Calculated properties

We ran r²SCAN on BaGaAl (P-6m2) and found that its volume is 30.0 Å³/atom.
When B_Si (site 2 of 2) in ordered Sn0.25Si0.25Ge0.5 (P-4m2) (substituted fraction x = 1/6) is calculated with GAM (remark: doubtful: it includes the strain energy of another functional's geometry), the substitution energy is 1.53 eV.
When a neutral In vacancy (next to 3 Ca, 6 In and 3 Pd) in CaPdIn4 (P21/m) (24-atom cell) is calculated with LDA, the density of states within about 0.4 eV of the Fermi level is 0.445 states/eV per atom.
We ran r²SCAN on an AgPd4(10-11) slab (R-3m) (d_slab = 9.5 Å) and found that its surface energy is 1.65 J/m2.
We ran LDA on MgPb3S4 (R-3m) and found that its calculated widest gap near the Fermi level is 0.216 eV and its calculated gap between filled and empty levels is 0.216 eV.
When ordered Hg0.625Zn0.375Te (P1) is calculated with GW (G0W0 from r2SCAN), the calculated widest gap near the Fermi level is 0.461 eV and the calculated gap between filled and empty levels is 0.461 eV.
We ran EAM (force field) on a CoCu2Pt(100) slab (I-4m2) (d_slab = 7.4 Å) and found that its surface energy is 2.21 J/m2.
We ran HSE on RbSe2Sm (R-3m) and found that its net magnetic moment is 1.25 μB/atom.
We ran PET-OMat-S (machine-learned potential) on the (100) surface of Sc3SeS2 (Immm) (7.4 Å film) and found that its surface energy is 0.90 J/m2.
When Ge_P (q = 0) in AuGeP2 (I-42d) (32-atom supercell, referenced to the pure elements) is calculated with WC (remark: doubtful: it includes the strain energy of another functional's geometry), the formation energy is 0.20 eV.
When NpOS (P4/nmm) is calculated with HSE12, the largest spin moment on one atom is 2.717 μB.
When In substituting for Zr in ZrGe2N4 (Cc) (25% In) is calculated with LDA, the net spin moment of the cell is 0.999 μB and the largest spin moment on one atom is 0.385 μB.
When ordered Ta0.5Nb0.5S2 (I4_1md) is calculated with HSE (remark: doubtful: the cell and its end members may not have kept one structure), the energy of mixing from NbS2 and TaS2 in the P42/mnm structure is -4.080 meV/atom.
We ran GGA-PBEsol on Fe substituting for Ni (site 3 of 5) in TaMn3Ni12 (P4/mmm) (8.33% Fe) and found that its density of states within about 0.4 eV of the Fermi level is 0.972 states/eV per atom, its spin polarisation near the Fermi level is 15.75 %, its net spin moment of the cell is 14.59 μB and its largest spin moment on one atom is 3.245 μB.
When a CdHg2S3(010) slab (Imm2) (d_slab = 12.4 Å) is calculated with HSE, the calculated smallest direct gap is 1.575 eV.
When Vac_Ge (q = 0) (site 3 of 4) in Ge7Y4 (P2_1) (in the yttrium-rich limit, using a cell of 44 atoms) is calculated with SOGGA (remark: doubtful: it includes the strain energy of another functional's geometry), the formation energy is -0.56 eV.
We ran r2SCAN+rVV10 on H_i (q = 0) in La2NiO6Pt (C2/m) (30-atom supercell) (remark: not the ground state) and found that its net spin moment of the cell is 5 μB and its largest spin moment on one atom is 1.608 μB.
We ran HSE12s on the (10-10) surface of TaMnGe (P-62m) (16.7 Å film) (remark: doubtful: the result may owe much to the strain of another method's geometry) and found that its net magnetic moment is 1.01 μB/atom.
When the (100) surface of MgZnO2 (Pmma) (19.1 Å film) is calculated with rigid-ion Morse (force field), the surface energy is 1.06 J/m2.
When a FeGeHf(001) slab (P4/nmm) (d_slab = 18.7 Å) is calculated with HSE, the work function is 3.73 eV.
We ran WC on Zn_Tl in O6OsPbTl2 (R-3) (substituted fraction x = 1/6) (remark: doubtful: it includes the strain energy of another functional's geometry) and found that its substitution energy is -0.55 eV.
We ran v2-sregTM on a Hf2N4VZr(11-20) slab (R3m) (d_slab = 7.9 Å) and found that its work function is 3.60 eV.
When the (0001) surface of Pt2Ag (P-3m1) (14.0 Å film) is calculated with GGA-PBEsol, the surface energy is 1.38 J/m2.
We ran rMS-RPBEl on a Cd2MgSe2Te(11-20) slab (P3m1) (d_slab = 6.6 Å) (remark: doubtful: it includes the strain energy of another functional's geometry) and found that its surface energy is 0.24 J/m2.